Task: estimate the HSE06 result for monoclinic Mo3(PO4)4 (P21/c).
Answer: calculated band gap 1.8 eV

Task: estimate the r2SCAN+rVV10 result for tetragonal BaSe2S (P-421m).
Answer: calculated band gap 1.3 eV

Task: estimate the HSE06 result for orthorhombic PbZnO2 (Pmn21).
Answer: calculated band gap 3.5 eV

Task: estimate the HSE06 result for cubic TiFeIrIn (F-43m).
Answer: calculated band gap 0.0 eV

Q: What does HSE06 give for cubic Li4TlF7 (F-43m)?
A: The calculated band gap is 5.8 eV.

Task: estimate the r2SCAN+rVV10 result for CeCdI6 (P-31m).
Answer: calculated band gap 0.7 eV

Task: estimate the r2SCAN result for orthorhombic Ca6Ag5Bi (Immm).
Answer: calculated band gap 0.0 eV

Q: What does HSE06 give for AgCrHfS4 (P2/m)?
A: The calculated band gap is 1.7 eV.

Q: What does r2SCAN give for tetragonal Ba2IrAgC (P4/mmm)?
A: The calculated band gap is 0.0 eV.

Task: estimate the HSE06 result for monoclinic Rb2Hg3Br8 (C2/m).
Answer: calculated band gap 3.5 eV

Q: What does r2SCAN+rVV10 give for Rb(NH3)2S (C2/c)?
A: The calculated band gap is 0.0 eV.

Task: estimate the HSE06 result for monoclinic NH4LiPO3F (P21/c).
Answer: calculated band gap 7.4 eV

Task: estimate the HSE06 result for SrGa2Cl8 (P2/c).
Answer: calculated band gap 5.7 eV

Task: estimate the HSE06 result for SrCaSi (P4/nmm).
Answer: calculated band gap 0.9 eV

Task: estimate the r2SCAN result for TlCu2SeS2 (Cc).
Answer: calculated band gap 0.0 eV

Q: What does HSE06 give for orthorhombic CaGa2S4 (Cccm)?
A: The calculated band gap is 3.8 eV.
In experiments on CaGa2S4 (orthorhombic, Fddd), the band gap is 4.2 eV.